First-principles data

Calculations on B migration by the interstitial mechanism in Au (Fm-3m) with PBEsol on rescaled r2SCAN geometries (remark: the same calculation in r2SCAN missed its lab check on diffusivities) yield an Em (3D diffusion, without ZPE) of 0.74 eV and a migration energy Em for three-dimensional diffusion including r2SCAN ZPE of 0.72 eV.
Calculations on an O atom (bonded to 2 Ga and 1 Zn at 1.83 to 2.12 Å) in amorphous Ga-Zn-O with Ga:Zn = 2:1 (defect-free, quenched sample 6) with LAK on r2SCAN geometries (remark: such values missed their lab check; a learned potential made the glass) yield a C_Q(¹⁷O) of 3.74 MHz.
Calculations on the gas-phase formation of TaCl3F2 and HCl from TaCl4F and HF by protonolysis with ωB97X-D3(BJ) yield a singlet TS entropy relative to isolated reactants (T = 298 K, p = 1 bar) of -138.7 J/(mol K) and a ZPE contribution to ΔH‡ relative to the separated reactants on the singlet surface of -3.2 kJ/mol.
With LAK on r2SCAN geometries, we obtain for an O atom (bonded to 3 Ga; 3.37 Å from the defect) at interstitial H (charge -1; as a hydroxyl; nearest metals Ga at 2.5 Å, Ga at 2.6 Å, Ga at 2.9 Å, Ga at 3.2 Å and Ga at 3.2 Å) in Ga2O3 in the amorphous state (remark: such values missed their lab check; a learned potential made the glass; it may ionize in a larger cell; metals trap two of the electrons) a C_Q(¹⁷O) of 5.29 MHz.
With GGA-PBEsol, we obtain for the band of the scissor of PH2 bonded to Ge (one mode per cell) at the reacting site after the step PH3(g) → PH2* + H* (at the two atoms of one dimer (bare Ge and bare Ge)) on bare Si(001)-2×1 (2.4 nm² cell) (remark: not checked against measurements; the product may have lower forms) an IR intensity per cell with the field normal to the surface of 0.6 km/mol.
With LAK on r2SCAN geometries, we obtain for an O atom (bonded to 1 In, 1 Ga and 1 Zn; 3.28 Å from the defect) at interstitial H (charge -1; as H on metal; nearest metals Zn at 1.6 Å, Zn at 1.8 Å, Zn at 3.0 Å, Zn at 3.6 Å and Ga at 3.7 Å) in amorphous In-Ga-Zn oxide (In:Ga:Zn = 3:1:2) (remark: such values missed their lab check; a learned potential made the glass; usually not the lowest form at this charge; includes a lasting rearrangement of the glass) a C_Q(¹⁷O) of 4.76 MHz.
With rev-vdW-DF2//r2SCAN+rVV10, we obtain for the reaction O-H* + O-Ti(OiPr)3* → (O)2Ti(OiPr)2* + iPrOH (later ligand exchange; following O-H* + Ti(OiPr)4 → O-Ti(OiPr)3* + iPrOH; the grafted Ti is bonded to two O of the surface) on hydroxylated monoclinic HfO2(-111), with 2.3 terminal OH and 2.3 bridging OH per nm² (1.31 nm² cell) (remark: r2SCAN+rVV10 missed its lab check on barriers; a higher saddle may lie on the way; a lower path may exist) an activation energy of 1.43 eV, an Ea,rev (from adsorbed products) of 0.01 eV and an overall reaction barrier, maximum energy rise from any state to a subsequent state, including product desorption of 2.69 eV.
Calculations on the band of the antisymmetric N-H stretch of weakly hydrogen-bonded NH2 bonded to Si (3 modes per cell) at the reacting site before the step N-H* + Si(nPr)(OMe)3 → N-Si(nPr)(OMe)2* + MeOH on β-Si3N4(0001) with 6.0 NH2/nm² and 6.0 NH/nm² (1.5 nm² cell) with rev-vdW-DF2 (remark: such values missed their lab check in r2SCAN+rVV10) yield an intensity-weighted band centre (harmonic) of 3491 cm⁻¹.
Calculations on a surface O atom (bonded to Si, and to Fe of the adsorbate; accepting an H bond from O; 0.5 Å below the adsorbate-free surface's top heavy atom) beside the adsorbed product of the step O-Fe(C5H5)* + O3 → O-Fe(C5H5O3)* (earlier: FeCp2 binds at O-H and loses Cp as CpH) on (101) surface of α-cristobalite SiO2 with a single-silanol density of 4.9 nm⁻² (coverage 0.61 per nm²) with PBEsol ΔSCF on r2SCAN+rVV10 geometries (remark: its lab check passed, but had no case like this; the product may have lower forms; less sure, as electrons probably drifted into a level that the hole pulls down) yield an O 1s core-level binding energy (CLBE, from the surface's pre-adsorption vacuum level, aligned to one measured peak) of 536.37 eV and an O 1s binding energy shift relative to the substrate peak of -1.58 eV.
With harmonic transition-state theory on rev-vdW-DF2, we obtain for the reaction Ru(CH3NC(CH3)NCH2)(Me-amd)* → Ru(Me-amd)* + CH3NC(CH3)NCH2* on Al/Ru-terminated RuAl(110) (Me-amd: N,N'-dimethylacetamidinate) (remark: this method missed its lab check on barriers; the barrier may be too low, as DFT didn't follow the whole path; the barrier may be far too high, as the path may not begin at the reactant's lowest pose) a 200 °C forward rate constant, log10(k/s⁻¹) of -4.3, a 300 °C forward rate constant, log10(k/s⁻¹) of -1.1, a 400 °C forward rate constant, log10(k/s⁻¹) of 1.2 and a lg(k_rev/s⁻¹) at 300 °C, site-normalised, unit coverages of -1.7.
Calculations on an O atom (bonded to 1 Ga and 2 Zn; 3.93 Å from the defect) at an O vacancy (charge +2; the missing O was bonded to 1 Ga and 2 Zn; nearest metals Zn at 2.3 Å, Zn at 2.6 Å, Ga at 2.9 Å, Zn at 3.1 Å and Zn at 3.1 Å) in amorphous Ga-Zn-O with Ga:Zn = 1:2 with r²SCAN (remark: such values missed their lab check; a learned potential made the glass) yield a C_Q(¹⁷O) of 4.08 MHz and a quadrupolar asymmetry parameter ηQ of 0.56.
With r²SCAN, we obtain for F-43m GaAs with [Y_Ga] = 1.4×10²¹ cm⁻³ (6.25% of Ga sites) (periodic array of neutral dopants, at the undoped r2SCAN lattice, site symmetry -43m) (remark: not checked against measurements) a mean bond distance between the yttrium atom and its first neighbours of 2.706 Å, an Y displacement from the substitutional site of 0.00 Å and an average bond length of the replaced host atom before doping of 2.454 Å.
With HSE, we obtain for magnesium on a lattice site in cubic C (Fd-3m) (net spin 1 μB at charge -1 and 0 μB at charge -2) a (2-/1-) CTL above the VBM of 2.93 eV and a (2-/1-) CTL below the CBM of 2.37 eV.
With HSE06//r2SCAN+rVV10, we obtain for the reaction H(surface) + HBr(g) → Br(surface) + H2(g) on H-capped 4H-SiC(000-1) with 9.2 H per nm² swapped for Br (one H on every top C before exchange) (0.98 nm² cell) (remark: r2SCAN+rVV10 missed its lab check on metals; a rebuilt layer, which a real surface needn't reach; on the hexagonally stacked one of this polytype's two terraces) a mean ΔE_rxn from zero up to this coverage of 1.61 eV and an average reaction energy from 6.1 per nm² to this coverage of 2.59 eV.
Calculations on surface step Mo(N(CH3)2)4(NH3)* → Mo(N(CH3)2)4* + NH3*, β-Mo2N(001), Mo/N termination with r2SCAN+rVV10//rev-vdW-DF2 (remark: this method puts whole depositions too far uphill; may include the slab's own magnetism; the program warned about an electronic state) yield a reaction energy at infinite separation of the adsorbed species of -0.92 eV.
With r²SCAN, we obtain for an O atom (bonded to 2 In and 1 Ga; 3.82 Å from the defect) at interstitial H (charge -1; as a hydroxyl; nearest metals Ga at 2.5 Å, In at 2.7 Å, Ga at 2.7 Å, Ga at 2.9 Å and Ga at 2.9 Å) in amorphous In-Ga-O with In:Ga = 1:5 (remark: such values missed their lab check; a learned potential made the glass; metals trap two of the electrons, and in HSE06 such forms are almost never as stable as charge +1) a C_Q(¹⁷O) of 5.04 MHz and a quadrupolar asymmetry parameter ηQ of 0.40.